At the r2SCAN level, Y₆Ag₂In (Immm) shows an average partial charge on yttrium by Bader partitioning of 1.10 e, an average partial charge on silver by Bader partitioning of -2.08 e and an average partial charge on indium by Bader partitioning of -2.47 e.
According to r2SCAN+rVV10, CuAs7PS7Br (P21/c) has an energy above the convex hull of 2 meV atom⁻¹, an E_coh of 3.28 eV atom⁻¹ and a calculated density of 3.48 g/cc.
At the r2SCAN level, K3LaSb2O6 (P-3m1) shows a conduction-band density-of-states effective mass of 1.6 mₑ, an effective conduction band density of states (300 K) of 5e+19 cm⁻³, an E_CB2 − E_CB1 of 0.93 eV, an effective hole mass of 2.2 mₑ, a density of states effective mass of holes of 2.3 mₑ and a valence-band effective DOS at 300 K of 8.8e+19 cm⁻³.
According to r2SCAN+rVV10, TbH₂I (R-3m) has a conduction-band density-of-states effective mass of 4.3 mₑ, an effective conduction band density of states (300 K) of 2.3e+20 cm⁻³, an E_CB2 − E_CB1 of 0.52 eV, an effective hole mass of 0.43 mₑ, a density of states effective mass of holes of 0.63 mₑ and a valence-band effective DOS at 300 K of 1.3e+19 cm⁻³.